Computed values

Calculations on CuSrSF [P4/nmm, #129] (uniaxially strained by -3.6% along [001], zero transverse strain) with PBEsol yield an effective mass of electrons of 0.33 m_e.